Simulation summary

compound & space group & functional & result \\
\hline
tetragonal Mn4CoIrSi2 & P-4m2 & r2SCAN & electrons per atom (filled shells, Mn 3d) 5.8; band centre from the Fermi level (filled shells, Mn 3d) -2.75 eV; electrons per atom (filled shells, Co 3d) 7.9; band centre from the Fermi level (filled shells, Co 3d) -2.69 eV; electrons per atom (filled shells, Ir 5d) 8.1; band centre from the Fermi level (filled shells, Ir 5d) -3.97 eV \\
tetragonal WPt9In2 & P4/mmm & r2SCAN & electrons per atom (filled shells, In 5p) 2.1; band centre from the Fermi level (filled shells, In 5p) -4.88 eV \\